First-principles data

Within DFT-r2SCAN, Rb<sub>2</sub>SrF<sub>4</sub> (Pbca) is found to have a field gradient Vzz (Rb) of 2.72 ×10²¹ V/m², a field gradient's asymmetry (Rb) of 0.51, a quadrupole coupling size (Rb) of 8.79 MHz, a highest NQR line (Rb) of 4.59 MHz, a field gradient Vzz (Sr) of -2.15 ×10²¹ V/m² and a field gradient's asymmetry (Sr) of 0.72.
Cs<sub>2</sub>AgPbF<sub>6</sub> (Fm-3m) was studied in DFT-r2SCAN, where its field gradient Vzz (Cs) equals 0.00 ×10²¹ V/m², its field gradient Vzz (Ag) equals 0.00 ×10²¹ V/m², its field gradient Vzz (Pb) equals 0.00 ×10²¹ V/m², its field gradient Vzz (F) equals 10.1 ×10²¹ V/m² and its field gradient's asymmetry (F) equals 0.00.